Calculated properties

PET-OMat-S (machine-learned potential) gives AgCoSn2 [P-3m1, No. 164] a polycrystalline shear modulus in the Voigt-Reuss-Hill approximation of 26.45 GPa, a Hill-averaged Young's modulus of 71.20 GPa, an elastic modulus C11 of 111.8 GPa, an elastic modulus C12 of 67.81 GPa, an elastic modulus C13 of 52.37 GPa and an elastic modulus C33 of 124.0 GPa. DFT-PBEsol gives In5P4As [R3m] a polycrystalline shear modulus in the Voigt-Reuss-Hill approximation of 31.04 GPa, a Hill-averaged Young's modulus of 80.22 GPa, an elastic modulus C11 of 112.5 GPa, an elastic modulus C12 of 43.55 GPa and an elastic modulus C13 of 36.66 GPa. Stillinger-Weber (force field) predicts that S5TeZn6 [Cm, No. 8] has a polycrystalline shear modulus in the Voigt-Reuss-Hill approximation of 31.67 GPa, a Hill-averaged Young's modulus of 84.89 GPa, a polycrystalline Poisson's ratio ν (Hill average) of 0.340, a polycrystalline longitudinal elastic wave velocity vl of 5.455 km s⁻¹, a shear sound speed (polycrystalline) of 2.685 km s⁻¹ and an elastic Debye temperature θD of 323.2 K. MACE-MPA-0+D3(BJ) (machine-learned potential) gives Ba2SrCaC4O12 [Pm] a polycrystalline shear modulus in the Voigt-Reuss-Hill approximation of 24.52 GPa, a Hill-averaged Young's modulus of 64.13 GPa, an ω_max(Γ) of the simulation cell of 1494 1/cm, an energy of mixing ΔE_mix (reference states: BaCaC2O6 and BaSrC2O6, both in space group P21/m) of 3.314 meV per atom, a polycrystalline Poisson's ratio ν (Hill average) of 0.308 and a polycrystalline longitudinal elastic wave velocity vl of 4.844 km s⁻¹. PET-MAD-S 1.6 (machine-learned potential) gives MoPdW2 [P4/mmm, No. 123] a polycrystalline shear modulus in the Voigt-Reuss-Hill approximation of 78.72 GPa, a Hill-averaged Young's modulus of 213.3 GPa, an elastic modulus C11 of 324.9 GPa, an elastic modulus C12 of 237.8 GPa, an elastic modulus C13 of 187.2 GPa and an elastic modulus C33 of 328.8 GPa. DFT-PBEsol predicts that Ga5AgS8 [F-43m] has a polycrystalline shear modulus in the Voigt-Reuss-Hill approximation of 20.62 GPa, a Hill-averaged Young's modulus of 57.21 GPa, an elastic modulus C11 of 91.72 GPa, an elastic modulus C12 of 80.89 GPa, an elastic modulus C44 of 45.95 GPa and a polycrystalline Poisson's ratio ν (Hill average) of 0.387. PET-MAD-S 1.6 (machine-learned potential) gives PV3 [Pm-3n, No. 223] a polycrystalline shear modulus in the Voigt-Reuss-Hill approximation of 107.3 GPa, a Hill-averaged Young's modulus of 268.9 GPa, an elastic modulus C11 of 343.5 GPa, an elastic modulus C12 of 101.2 GPa, an elastic modulus C44 of 98.91 GPa and a polycrystalline Poisson's ratio ν (Hill average) of 0.254. PET-OMat-S (machine-learned potential) predicts that HfNi6Ti [P-6m2, No. 187] has a polycrystalline shear modulus in the Voigt-Reuss-Hill approximation of 81.23 GPa, a Hill-averaged Young's modulus of 213.2 GPa, an elastic modulus C11 of 306.8 GPa, an elastic modulus C12 of 136.9 GPa, an elastic modulus C13 of 121.9 GPa and an elastic modulus C33 of 332.5 GPa.